DFT results

DFT (r2SCAN) run on rhombohedral yttrium orthoborate in R-3c finished: ρ = 4.129 g cm⁻³, mean nearest-neighbor separation = 1.561 Å, lattice constant a = 4.980 Å, lattice parameter c = 16.60 Å, mean bond length between the Y site and its 6 nearest neighbours = 2.283 Å
DFT (r2SCAN) run on hexagonal LaNiSb in P63/mmc, +1.2% equibiaxial strain in (10-10) finished: mean atomic volume = 24.1 Å^3/atom
r2SCAN+D3(BJ) run on monoclinic C3H9ClSi in P21/m (remark: doubtful) finished: orientationally averaged effective hole mass (harmonic average) = 2.039 m0
hybrid DFT (HSE06) run on orthorhombic Hg2ZnTe3 in Immm (remark: doubtful: it includes the strain energy of another functional's geometry) finished: formation enthalpy = -0.12 eV atom⁻¹
hybrid DFT (HSE06) run on Cu5Hg2Al in I4/mmm finished: bulk modulus = 108 GPa
GFN1-xTB (tight binding) run on tetragonal InAlP2 in P-4m2, uniaxially strained by +3% along [001] finished: strain energy = 3.474 meV atom⁻¹, σ_uniaxial (tensile > 0) = 1.619 GPa
MACE-MPA-0 (machine-learned potential) run on Au2Ag6Bi in Immm, at 6 GPa finished: mean atomic volume = 18.3 Å^3/atom
M08-HX run on monoclinic CdZn5STe3Se2 in Pm finished: calculated energy band gap = 4.04 eV
DFT (r2SCAN) run on orthorhombic Sr3Mn2O5 in Immm finished: mean atomic volume = 14.3 Å^3/atom
DFT (PBEsol) run on cubic La3TiO in Pm-3m finished: ρ = 6.537 g cm⁻³, mean nearest-neighbor separation = 2.686 Å, lattice constant a = 4.961 Å, mean bond length between the La site and its 2 nearest neighbours = 2.480 Å
DFT (PBEsol) run on monoclinic Ca5N2SeS in Cm finished: electron effective mass = 0.31 m0
hybrid DFT (HSE06) run on Zr6CuTe2 in P-62m finished: formation enthalpy = -0.61 eV atom⁻¹